First-principles data

According to a calculation of effective masses (r2SCAN on HSE06's structure, without spin-orbit coupling), double perovskite Cs2AgSbCl6 [Fm-3m] has a mean hole mass of 0.48 mₑ, a density-of-states mass of the electrons of 0.91 mₑ, an electron mass in the lightest direction of 0.37 mₑ, an electron mass in the heaviest direction of 0.37 mₑ, an electrons' distance to the next band at their edge of 2.08 eV and a density-of-states mass of the holes of 1.32 mₑ.
At the r2SCAN, of the electrons alone, at long wavelengths level, Cs2N2Ti [Ibam, no. 72] shows a birefringence of 0.465 and a refractive index of 2.218.
At the r2SCAN+rVV10 level, AgLuSe2 [P3m1] shows a calculated band gap of 2.0 eV.
At the r²SCAN level, Li3PdRh [R-3m, no. 166] shows a net magnetic moment of 0.0 μB per atom.
At the r2SCAN+rVV10 level, ThCr2Si2-type Ir2LaSi2 shows a formation energy of -1.1 eV per atom.
According to r2SCAN, from the optical spectrum, P2RbRh2 [I4/mmm, no. 139] has a plasma energy of the free electrons of 3.43 eV.
According to HSE06, sodium aluminum molybdate (NaAlMo2O8) [C2/c, no. 15] has a calculated band gap of 5.3 eV. Experimentally, it has an optical gap of 4.5 eV (monoclinic, ceramic, diffuse reflectance).
At the r2SCAN+rVV10 level, HgMo3Se4Te2 [P-6m2, no. 187] shows a lowest optical vibration at Γ of -14 cm⁻¹ and a highest vibration at Γ, with the longitudinal shift of 348 cm⁻¹.
According to r2SCAN, of the electrons alone, at long wavelengths, BN2Na3 [I4/mmm, no. 139] has a refractive index of 1.740 and a birefringence of 0.115.
According to r²SCAN, HfSiTi [P4/nmm, no. 129] has a largest atomic moment of 0.62 μB, a magnetisation of 0.00 T, a size of the spin polarisation at Fermi level of 0.0 % and a lead of parallel spins over the best other order of -7.6 meV per magnetic atom.
According to r2SCAN+rVV10, AsGeNa [P63mc, no. 186] has a density-of-states mass of the electrons of 0.95 mₑ, an electron mass in the lightest direction of 0.21 mₑ, an electron mass in the heaviest direction of 0.50 mₑ, an electrons' distance to the next band at their edge of 1.13 eV, a density-of-states mass of the holes of 2.11 mₑ and a hole mass in the lightest direction of 0.14 mₑ.
At the r²SCAN level, BaAg2Tl [P63/mmc] shows a calculated band gap of 0.0 eV.